Pb3MgO4 (I4mm), two-dimensional (2D) nanosheet, layer count 2 / vdW-DF-C09 / cleavage energy: 0.42 J/m2
PtSeTe (P3m1), As_Se center, substitution level 1/9 / DFT (PBEsol) / substitution energy: 0.13 eV
Al2Ga4InYN8 (Cm) / BLYP / mean electron effective mass: 0.19 m_e
FeMnB2 (Pmc2_1), (010) face, 4.0 Å slab / DFT (PBEsol) / surface energy: 3.45 J/m2
In2ScYN4 (R-3m), (11-20) face, 5.0 Å slab / DFT (LDA) (remark: doubtful: it includes the strain energy of another functional's geometry) / surface energy: 2.38 J/m2
MgZnO2 (R3m), under +0.8% of biaxial strain in the (0001) plane ({111} on the underlying cubic axes) / DFT (PBE) / lattice constant a: 3.297 Å / lattice constant c: 15.82 Å
tungsten disilicide, (110)-oriented film, approximately 9 Å thick, with Ta on the outermost W sites / DFT (PBEsol) / density of states within about 0.2 eV of the Fermi level: 0.660 states/eV per atom
ZrTiN2 (P4/mmm), (110) surface, 8.9 Å film / DFT (r2SCAN) / density of states within about 0.2 eV of the Fermi level: 0.485 states/eV per atom
Sn4AuPt (R-3m), Bi_Sn center (10-fold site), substitution level 1/16 / DFT (PBE) / substitution energy: 0.40 eV
Ge2N2O (Cmc21) / HSE03 / computed band gap: 3.83 eV
NiRu (P4/mmm), (110) face, 5.5 Å slab / DFT (PBE) / work function: 4.81 eV
luzonite-type Ga3InN4 / DFT (PBEsol) (remark: doubtful) / static dielectric constant: 12.1
ZrTiSn2 (Pmn21) / DFT (r2SCAN) / lattice constant a: 4.236 Å / lattice constant b: 7.266 Å / lattice constant c: 5.617 Å
NiHfSi, (110)-oriented film, ~10 Å thick, indexed on the ordered crystal's axes, outermost Hf replaced by V / DFT (PBE) / work function: 4.64 eV
silica (I4_1/amd), (100) face, 5.3 Å slab / HSE06@PBE / computed band gap: 6.04 eV; vs lab value: bulk SiO2 (phase not stated): band gap = 9.0 eV (indirect)
MnFeGaBi (Pmn21) / DFT (PBEsol) / volume: 16.4 Å³/atom